Calculated properties

crystal  space group  system  functional  remark  result
rhombohedral Hf₂V₃Co  R3̄m, No. 166  ε = +2% along [112̄0], all other strain components zero  SevenNet-0 (machine-learned potential)  -  min. optical phonon freq. at Γ (imag. as negative) 43.43 cm⁻¹
triclinic Al₃GaO₄  P1, No. 1  -2.4% [001] uniaxial strain  DFT-PBEsol  without LO-TO splitting  ω_max(Γ) 749 cm⁻¹